Calculated properties

## SnTe (stannous telluride) (space group Pnma), (100)-oriented surface
r²SCAN+rVV10 results
ionization potential: 4.3 eV

## Li2SrSiTe4(100) slab (space group I-42m)
DFT (r2SCAN) results
ionization potential: 5.8 eV

## Cs$_2$SiO$_2$S (space group C2/m), (11-1)-oriented surface
r²SCAN+rVV10 results
ionization potential: 3.6 eV

## Ca2NiIrO6 (space group P21/c), (010) surface
DFT (r2SCAN) results
ionization potential: 5.8 eV

## NiC$_2$O$_4$ (nickelous oxalate) (space group P2$_1$/c), (011)-oriented surface
r²SCAN+U results
ionization potential: 7.5 eV

## Al$_2$Se$_3$ (dialuminum triselenide) (space group R-3c), (0001)-oriented surface
DFT (r2SCAN) results
ionization potential: 6.6 eV

## GaZrNbO$_6$ (space group P4$_2$nm), (110)-oriented surface
DFT (r2SCAN) results
ionization potential: 7.7 eV

## LaV3O9 (space group P21/m), (001) surface
DFT (r2SCAN) results
ionization potential: 7.8 eV